CaH3SBr3 (Cm) by HSE06 hybrid DFT → theoretical Eg^dir 5.62 eV, theoretical Eg^SOC 5.44 eV, theoretical spin-orbit-corrected direct band-gap energy 5.52 eV
Ca3(SeO4)(TeO3)2 (P21) by r2SCAN meta-GGA → theoretical Eg^dir 4.37 eV, theoretical Eg^SOC 4.26 eV
MgZrRhIn (F-43m) by HSE06 hybrid DFT → theoretical Eg^dir 1.57 eV, theoretical Eg^SOC 0.71 eV
LaCeMn2Sb2O2 (P4mm) by HSE06 hybrid DFT → theoretical Eg^dir 1.43 eV